compound; symmetry; method; lowest zone-center optical phonon frequency (negative if imaginary) [cm-1]
ZrMoW2N2; Amm2, No. 38; DFT-PBEsol; -30.49